{"compound": "Bi₂Hg", "space_group": "Fmmm", "method": "DFT (PBEsol)", "electronic density of states near the Fermi level (within about 0.4 eV) [states/eV per atom]": 0.419}
{"compound": "B19 AuTi", "space_group": "Pmma", "method": "LAK", "total magnetic moment per atom [μB per atom]": 0.6}